Calculated properties

Calculations on aqueous [Ru(C3H4N2)2(H2O)4]²⁺ (octahedral, singlet, ligand bound by 2 ring N, protonated at ring N ×2; ligand, in any protonation state: pyrazole) with ωB97M-V/SMD//B3LYP-D4 with no outer waters yield a Wiberg bond order of the Ru–N(ring) bond of 0.47, a WBI_min(Ru–OH2) of 0.23 and a max. WBI(Ru–OH2) of 0.30.